Simulation summary

[HSE] bixbyite In2O3 (space group Ia-3), Si on In's site next to interstitial O, charge 0, spin 1/2, on the In site with 6 O at a mean 2.19 Å, about C1 symmetry, nucleus: In with 7 O at 2.09 to 2.47 Å, 2.09 Å from the atom with the most spin (remark: this charge is never the stable one; the isotropic part lacks core polarization): principal ¹¹⁵In hyperfine coupling constant of smallest magnitude = -81.8 MHz, indium-115 hyperfine tensor eigenvalue with the second-largest absolute value = -84.0 MHz, principal ¹¹⁵In hyperfine coupling constant of largest magnitude = -88.2 MHz
[HSE] InGaZnO4 (space group P2/m), interstitial N, Ga and Zn ordered in rows, charge +1, spin 1, about Cs symmetry, nucleus: In with 5 O at 2.09 to 2.26 Å and 1 N at 2.26 Å, 2.26 Å from the atom with the most spin, mean of 2 alike (remark: this charge is never the stable one; the isotropic part lacks core polarization): principal ¹¹⁵In hyperfine coupling constant of smallest magnitude = 38.0 MHz, indium-115 hyperfine tensor eigenvalue with the second-largest absolute value = 39.6 MHz, principal ¹¹⁵In hyperfine coupling constant of largest magnitude = 77.0 MHz